O interstitial in amorphous In-Ga-Zn-O (In:Ga:Zn = 2:1:2), site whose relaxed q = 0 state is a peroxy group, bonds in Å: first O to Zn 1.95 and In 2.14, second O to In 2.17 and 2.34
functional: HSE06
remark: a learned potential made the glass; not checked against measurements, and a related check on crystals missed; a single hole may be bound too weakly; one site in one model
(0/−1) thermodynamic transition level below the conduction band edge: 0.25 eV

H interstitial in amorphous In-W-O (In:W = 5:1), simulation cell of 165 atoms, sample ID 5
functional: r2SCAN
remark: a learned potential made the glass; not checked against measurements; the RPA puts such levels lower in energy
thermodynamic transition level (+1/-1) below EC (most favorable site per charge state, only hydride configurations at q = -1): -0.70 eV
E_CBM − ε(+1/-1), each charge state in its own ground-state site: -0.49 eV

an O vacancy in amorphous In-W-Zn oxide (In:W:Zn = 3:1:2), mean over sites
functional: DD-PBE0
remark: a learned potential made the glass; not checked against measurements; single trapped electrons weren't searched, and may be lower in hybrids; some of its traps are shallow in r2SCAN, and may ionise in a larger cell; at some sites another trap is over 1 eV lower
(+2/0) thermodynamic transition level below the conduction band edge: 0.58 eV
(+2/0) charge transition level below the conduction band minimum, after any downhill hop in each charge state: 0.50 eV

one N atom replacing one O atom in amorphous In-Zn oxide (In:Zn atomic ratio 5:1), O site, d(In–O) = 2.04, 2.07, 2.11 Å in the defect-free cell
functional: DD-PBE0
remark: a learned potential made the glass; not checked against measurements, and a related check on crystals missed; one site in one model; includes a lasting rearrangement of the glass
(+1/−1) thermodynamic transition level below the conduction band edge: 0.19 eV

H interstitial in amorphous In-Hf-Zn-O (In:Hf:Zn = 3:1:2), simulation cell of 145 atoms, sample ID 6
functional: HSE06
remark: a learned potential made the glass; not checked against measurements; the RPA puts such levels lower in energy
thermodynamic transition level (+1/-1) below EC (most favorable site per charge state, only hydride configurations at q = -1): -0.81 eV
E_CBM − ε(+1/-1), each charge state in its own ground-state site: -0.21 eV

interstitial O in amorphous In-Ga-Zn oxide (In:Ga:Zn = 1:1:2), at a site where it rests at charge 0 as a peroxide ion, with O bonded to Ga at 1.93 Å, Zn at 2.04 Å, and O bonded to Ga at 1.89 Å, Zn at 1.97 Å
functional: HSE06 (relaxed in HSE06)
remark: a learned potential made the glass; not checked against measurements, and a related check on crystals missed; one site in one model; includes a lasting rearrangement of the glass
(0/−1) thermodynamic transition level below the conduction band edge: 1.19 eV
(0/−2) thermodynamic transition level above the valence band edge: 1.07 eV
acceptor ionization energy (0/−1): 1.27 eV

one F atom replacing one O atom in amorphous In-Ga-Zn oxide (In:Ga:Zn atomic ratio 1:3:6), O site with Ga–O = 1.93 Å and Zn–O = 1.96, 1.99, 2.05 Å before defect formation
functional: DD-PBE0
remark: a learned potential made the glass; not checked against measurements; one site in one model; one of its charges may have a lower form; includes a lasting rearrangement of the glass
(+1/−1) thermodynamic transition level below the conduction band edge: -0.65 eV

N on O's site in amorphous Ga-Zn oxide (Ga:Zn = 5:1), mean over sites
functional: HSE06
remark: a learned potential made the glass; not checked against measurements, and a related check on crystals missed; the RPA puts such levels lower in energy
(+1/−1) thermodynamic transition level below the conduction band edge: 1.56 eV

substitutional fluorine impurity (F_O) in amorphous InGaZnO4 prepared by melt quenching at 270 K/ps, O site with Ga–O bonds of 1.88 and 2.22 Å and In–O bonds of 2.18 and 2.30 Å before substitution
functional: HSE06 (relaxed in HSE06)
remark: a learned potential made the glass; not checked against measurements; one site in one model; may include the glass's own relaxation; includes a lasting rearrangement of the glass
(+1/−1) thermodynamic transition level below the conduction band edge: 0.00 eV

O interstitial in amorphous In-Ga-O (In:Ga = 3:1), site hosting a peroxo group at defect charge 0, one O having In neighbors at 2.11 and 2.13 Å, its partner In at 2.12 Å and Ga at 2.14 Å
functional: DD-PBE0
remark: a learned potential made the glass; not checked against measurements, and a related check on crystals missed; a single hole may be bound too weakly; one site in one model; includes a lasting rearrangement of the glass
(0/−1) thermodynamic transition level below the conduction band edge: 0.94 eV
(−1/−2) thermodynamic transition level below the conduction band edge: 1.35 eV
acceptor ionization energy (0/−1): 2.05 eV
(−1/−2) thermodynamic transition level above the valence band edge: 1.64 eV

V_O in a-In-Ga-O (In:Ga = 2:1), average of 5 O sites with 4 nearest-neighbor In
functional: HSE06
remark: a learned potential made the glass; not checked against measurements; the RPA puts such levels lower in energy; some of its traps are shallow in r2SCAN, and may ionise in a larger cell; leaves out sites that trap nothing; at some sites another trap is over 1 eV lower
(+2/0) thermodynamic transition level below the conduction band edge: -0.28 eV

N on O's site in amorphous Ga-Zn oxide (Ga:Zn = 1:1), at an O site originally bonded to Ga at 1.85 Å, Ga at 1.89 Å, Zn at 1.97 Å
functional: HISS
remark: a learned potential made the glass; not checked against measurements, and a related check on crystals missed; a single hole may be bound too weakly; one site in one model; includes a lasting rearrangement of the glass
(0/−1) thermodynamic transition level below the conduction band edge: 1.87 eV
acceptor ionization energy (0/−1): 1.89 eV